When Cs2Ca2H2Cl3F (Fmmm) is calculated with HSE06, the average nearest-neighbor distance around Cl (CN = 2) is 2.777 Å.
We ran HSE06+D3 on Zr4I8BrCl3 (Cm) and found that its average nearest-neighbor distance around Cl (CN = 2) is 2.523 Å and its average nearest-neighbor distance around Br (CN = 2) is 2.670 Å.
We ran PBEsol on CsLiTeBr4Cl2 (C2) and found that its average nearest-neighbor distance around Cl (CN = 2) is 2.536 Å and its average nearest-neighbor distance around Br (CN = 2) is 2.717 Å.
We ran HSE06 on KMgSbBr2Cl4 (C2) and found that its average nearest-neighbor distance around Cl (CN = 2) is 2.592 Å and its average nearest-neighbor distance around Br (CN = 2) is 2.751 Å.